{"formula": "the gas-phase silylation ScCl3 + SiH4 → Sc(SiH3)Cl2 + HCl", "xc": "PBE0-D3(BJ)//ωB97X-D3(BJ)", "remark": "not checked against measurements; the saddle lies below the separated products", "298 K activation enthalpy for the singlet channel measured from the separated-reactant asymptote [kJ/mol]": 137.4}
{"formula": "gas-phase reaction TeMe2 + NH3 → TeMe(NH2) + CH4", "xc": "ωB97M-V//PBE0-D3(BJ)", "remark": "not checked against measurements; the barrier from the reactants' complex may be much higher", "enthalpy of activation, ΔH‡, at T = 298 K for a single step, with separated reactants as the zero of enthalpy [kJ/mol]": 280.3, "Gibbs free energy of activation at 298 K and 1 bar (one step, relative to separated reactants) [kJ/mol]": 324, "Gibbs free energy of activation at 500 K and 1 bar (one step, relative to separated reactants) [kJ/mol]": 354, "Gibbs free energy of activation at 700 K and 1 bar (one step, relative to separated reactants) [kJ/mol]": 382}